Formula	Symmetry	Case	Method	Remark	Result
Ta$_{5}$Mn	Cmmm	-	PBEsol+DMFT	-	maximum dynamically screened moment of a d shell in the paramagnetic state 0.223 μB; largest unscreened (instantaneous) d-shell local moment 1.921 μB; effective mass enhancement 1.068
TiWSi$_{2}$O$_{8}$	Imm2	1/1 superlattice	PBEsol+DMFT	-	maximum dynamically screened moment of a d shell in the paramagnetic state 0.925 μB; largest unscreened (instantaneous) d-shell local moment 1.445 μB
D022 TiAl$_{3}$	-	-	PBEsol+DMFT	-	maximum dynamically screened moment of a d shell in the paramagnetic state 0.134 μB; largest unscreened (instantaneous) d-shell local moment 1.668 μB; effective mass enhancement 1.133
V$_{2}$InC	P6$_{3}$/mmc	-	PBEsol+DMFT	-	maximum dynamically screened moment of a d shell in the paramagnetic state 0.169 μB; largest unscreened (instantaneous) d-shell local moment 1.822 μB; effective mass enhancement 1.235
TaNbN2	Pmma	1 + 1 superlattice	PBEsol+DMFT	-	maximum dynamically screened moment of a d shell in the paramagnetic state 0.034 μB; largest unscreened (instantaneous) d-shell local moment 1.566 μB; effective mass enhancement 1.039
Zr$_{2}$PdAuGa$_{2}$	P$\bar{3}$m1	2/2 superlattice	PBEsol+DMFT	-	maximum dynamically screened moment of a d shell in the paramagnetic state 0.000 μB; largest unscreened (instantaneous) d-shell local moment 0.824 μB; effective mass enhancement 1.004
Mn$_{2}$Al$_{4}$GaGe	P$\bar{3}$m1	2/2 superlattice	PBEsol+DMFT	-	maximum dynamically screened moment of a d shell in the paramagnetic state 0.992 μB; largest unscreened (instantaneous) d-shell local moment 2.102 μB; effective mass enhancement 1.723
MnCo$_{2}$Ga$_{4}$	P4/mmm	-	PBEsol+DMFT	-	maximum dynamically screened moment of a d shell in the paramagnetic state 1.640 μB; largest unscreened (instantaneous) d-shell local moment 2.438 μB; effective mass enhancement 2.792
rock-salt MnO	Fm$\bar{3}$m	-	PBEsol+DMFT	not the ground state	maximum dynamically screened moment of a d shell in the paramagnetic state 4.851 μB; largest unscreened (instantaneous) d-shell local moment 4.865 μB
HfTaCr$_{4}$	F$\bar{4}$3m	-	PBEsol+DMFT	-	maximum dynamically screened moment of a d shell in the paramagnetic state 0.149 μB; largest unscreened (instantaneous) d-shell local moment 1.998 μB; effective mass enhancement 1.224
TiMnCo$_{4}$Sn$_{2}$	P4/mmm	1/1 superlattice	PBEsol+DMFT	-	maximum dynamically screened moment of a d shell in the paramagnetic state 3.552 μB; largest unscreened (instantaneous) d-shell local moment 3.702 μB
Ta$_{5}$Ru	Cmmm	-	PBEsol+DMFT	-	maximum dynamically screened moment of a d shell in the paramagnetic state 0.031 μB; largest unscreened (instantaneous) d-shell local moment 1.524 μB; effective mass enhancement 1.013
A15 Cr$_{3}$Rh	-	-	PBEsol+DMFT	-	maximum dynamically screened moment of a d shell in the paramagnetic state 0.547 μB; largest unscreened (instantaneous) d-shell local moment 2.110 μB; effective mass enhancement 1.530
MnMoCo$_{2}$Ni$_{4}$	P4/mmm	1/1 superlattice	PBEsol+DMFT	-	maximum dynamically screened moment of a d shell in the paramagnetic state 3.381 μB; largest unscreened (instantaneous) d-shell local moment 3.572 μB
PdPtNi6	P-3m1	2 + 2 superlattice	PBEsol+DMFT	-	maximum dynamically screened moment of a d shell in the paramagnetic state 0.439 μB; largest unscreened (instantaneous) d-shell local moment 1.054 μB; effective mass enhancement 2.393
WIrCo$_{2}$	Amm2	-	PBEsol+DMFT	-	maximum dynamically screened moment of a d shell in the paramagnetic state 0.343 μB; largest unscreened (instantaneous) d-shell local moment 1.500 μB; effective mass enhancement 1.498